Computed values

ferroelectric CsH2PO4, Sn_P center, Sn doping level: 25% by DFT-r2SCAN → total magnetization of the cell 1 Bohr magnetons, maximum local spin moment 0.160 Bohr magnetons
WS3 (space group P4/ncc), neutral S-on-W antisite, 32-atom cell by DFT-PBE (remark: doubtful) → total magnetization of the cell 0.223 Bohr magnetons, maximum local spin moment 0.076 Bohr magnetons
HfMnO3 (space group R3c), Sb_Mn center, sublattice concentration 1/8 by DFT-PBE (remark: doubtful: the moment doesn't fit the electron count, so bands are partly filled on this k-mesh) → total magnetization of the cell 4.665 Bohr magnetons, maximum local spin moment 4.328 Bohr magnetons
ZrHfBa2O6 (space group P4/mmm), K_Ba center, K doping level: 25% by DFT-PBEsol (remark: doubtful: the moment doesn't fit the electron count, so bands are partly filled on this k-mesh) → total magnetization of the cell 0.572 Bohr magnetons, maximum local spin moment 0.047 Bohr magnetons
ZnCdMgO3 (space group P3m1), Cu_Zn center, sublattice concentration 1/4 by PBE+U → total magnetization of the cell 1 Bohr magnetons, maximum local spin moment 0.669 Bohr magnetons
K2GeAs2 (space group Ibam), V_As^0 center, 30-atom host supercell by r²SCAN+D3(BJ) → total magnetization of the cell 1 Bohr magnetons, maximum local spin moment 0.127 Bohr magnetons
BiSbS3, Sn_Bi center in a sheet, sublattice concentration 1/4 by DFT-PBE (remark: doubtful: the moment doesn't fit the electron count, so bands are partly filled on this k-mesh) → total magnetization of the cell 0.778 Bohr magnetons, maximum local spin moment 0.126 Bohr magnetons
beta-Si3N4, V_N^0 center (site 2 of 2), 42-atom host supercell by DFT-HSE06 → total magnetization of the cell 1 Bohr magnetons, maximum local spin moment 0.150 Bohr magnetons
Rb3As5O9 (space group P31m), V_Rb^0 center, 34-atom host supercell by DFT-PBEsol → total magnetization of the cell 1 Bohr magnetons, maximum local spin moment 0.083 Bohr magnetons
Ge3Si3N8 (space group P-6), C substituting for N (next to 3 Ge), 1 in 16 by DFT-PBEsol → total magnetization of the cell 1 Bohr magnetons, maximum local spin moment 0.237 Bohr magnetons
3R delafossite CuYO2, Pb_Cu center, sublattice concentration 1/7 by DFT-PBE → total magnetization of the cell 0.999 Bohr magnetons, maximum local spin moment 0.335 Bohr magnetons
AlGaS3 (space group R3c), V_Ga^0 center, 40-atom host supercell by r²SCAN+D3(BJ)-ATM (remark: doubtful) → total magnetization of the cell 3 Bohr magnetons
SnO (space group Pmn21), H_i^0 center, biaxial ε∥ = +2.4% on (010), 32 atoms/cell by DFT (LDA) (remark: doubtful) → total magnetization of the cell 0.471 Bohr magnetons, maximum local spin moment 0.154 Bohr magnetons
GaTe, V_Ga^0 center (site 3 of 3) in a sheet, 36-atom host supercell by DFT-PBE (remark: doubtful) → total magnetization of the cell 0.229 Bohr magnetons, maximum local spin moment 0.030 Bohr magnetons
MoF3 (space group R-3c), Mn_Mo center, sublattice concentration 1/8 by DFT-PBEsol → total magnetization of the cell 3 Bohr magnetons
Mo4SSe7 (space group P3m1), V_Mo^0 center (site 3 of 4), 36-atom host supercell by PBE+D3(BJ) (remark: doubtful: the moment doesn't fit the electron count, so bands are partly filled on this k-mesh) → total magnetization of the cell 0.740 Bohr magnetons, maximum local spin moment 0.124 Bohr magnetons
Ge3N4 (space group I-43d), C_N center, C doping level: 12.5% by DFT-PBEsol (remark: doubtful: the moment doesn't fit the electron count, so bands are partly filled on this k-mesh) → total magnetization of the cell 0.662 Bohr magnetons, maximum local spin moment 0.166 Bohr magnetons
Al3BN4 (space group P-42m), H_i^0 center, biaxial ε∥ = +2.4% on (001), 32 atoms/cell by DFT-r2SCAN → total magnetization of the cell 1 Bohr magnetons, maximum local spin moment 0.211 Bohr magnetons
BN (space group Fmm2), V_N^0 center, 24-atom host supercell by DFT (LDA) (remark: doubtful) → total magnetization of the cell 0.439 Bohr magnetons, maximum local spin moment 0.074 Bohr magnetons
ZnI2O6 (space group P21), Si_I center (site 1 of 2), Si doping level: 12.5% by DFT-r2SCAN → total magnetization of the cell 1.001 Bohr magnetons, maximum local spin moment 0.235 Bohr magnetons
cotunnite-type SnCl2, In_Sn center, sublattice concentration 1/8 by vdW-DF-cx → total magnetization of the cell 1 Bohr magnetons, maximum local spin moment 0.478 Bohr magnetons
CrNaO2 (space group C2/m), Cr_Na^0 center, 32-atom host supercell by DFT-PBEsol (remark: doubtful: the moment doesn't fit the electron count, so bands are partly filled on this k-mesh) → total magnetization of the cell 4.894 Bohr magnetons, maximum local spin moment 3.317 Bohr magnetons
Ga4TeSe3 (space group P3m1), Bi_Te center, sublattice concentration 1/4 by PBE+D3 (remark: doubtful: the moment doesn't fit the electron count, so bands are partly filled on this k-mesh) → total magnetization of the cell 0.556 Bohr magnetons, maximum local spin moment 0.242 Bohr magnetons
InAlO3 (space group R32), Pb substituting for Al, 1 in 8 by DFT-PBE → total magnetization of the cell 0.926 Bohr magnetons, maximum local spin moment 0.211 Bohr magnetons
Zr2TiHfO8 (space group Fmm2), F_O center (4-fold site), sublattice concentration 1/16 by DFT-r2SCAN → total magnetization of the cell 1 Bohr magnetons
Ba2ZrRuO6 (space group P4/mmm), Ca substituting for Ba, 1 in 8 by HSEsol → total magnetization of the cell 8.197 Bohr magnetons, maximum local spin moment 1.171 Bohr magnetons
SnAlCuO4 (space group Imma), Cu_i^0 center, 28-atom host supercell by DFT-PBEsol → total magnetization of the cell 0.931 Bohr magnetons, maximum local spin moment 0.312 Bohr magnetons
MgO (space group R-3m), P_O center, (111)-oriented, in-plane biaxial strain of -2.4%, 1 of 16 sites doped by DFT-PBE → total magnetization of the cell 1 Bohr magnetons, maximum local spin moment 0.306 Bohr magnetons
GeSiO4 (space group Cmmm), B_Si center, sublattice concentration 1/4 by DFT-PBEsol (remark: doubtful) → total magnetization of the cell 0.001 Bohr magnetons, maximum local spin moment 0.000 Bohr magnetons
Co4NbTa (space group F-43m), Nb_Co^0 center, 24-atom host supercell by DFT-PBEsol (remark: doubtful) → total magnetization of the cell 0.003 Bohr magnetons, maximum local spin moment 0.001 Bohr magnetons
VTiTe4, Sb_Te center (next to 1 Ti and 2 V) in a sheet, sublattice concentration 1/24 by DFT-r2SCAN (remark: doubtful) → total magnetization of the cell 9.39 Bohr magnetons
ferroelectric NbLiO3, V_Nb^0 center, 40-atom host supercell by DFT-PBE → total magnetization of the cell 5 Bohr magnetons, maximum local spin moment 0.832 Bohr magnetons